Simulation summary

Q: What does GGA-PBE give for PbGeO4 in I41md (remark: doubtful: the cell and its end members may not have kept one structure)?
A: The formation energy referenced to the P42/mnm phases of PbO₂ and GeO₂ is 88.34 meV per atom.

Q: What does GGA-PBE give for PbGe₃O₈ in Immm?
A: The formation energy referenced to the P42/mnm phases of PbO₂ and GeO₂ is 83.40 meV per atom.